{"compound": "copper iron sulfide (CuFeS₂)", "space_group": "I4̄2d", "system": "at 300 K", "method": "r2SCAN", "phonon frequency below which 50% of the heat is carried [1/cm]": 37, "phonon frequency below which 90% of the heat is carried [1/cm]": 65}
{"compound": "francium vanadium chloride (Fr₂VCl₆)", "space_group": "I4/mmm", "system": "at 300 K", "method": "r2SCAN+U+rVV10", "phonon frequency below which 50% of the heat is carried [1/cm]": 25, "phonon frequency below which 90% of the heat is carried [1/cm]": 42}
{"compound": "Ba3Ru2O9", "space_group": "R-3c", "system": "at 300 K", "method": "r2SCAN", "phonon frequency below which 50% of the heat is carried [1/cm]": 41, "phonon frequency below which 90% of the heat is carried [1/cm]": 128}
{"compound": "MnCu₂SiTe₄", "space_group": "I4̄2m", "system": "at 300 K", "method": "r2SCAN+rVV10", "phonon frequency below which 50% of the heat is carried [1/cm]": 30, "phonon frequency below which 90% of the heat is carried [1/cm]": 72}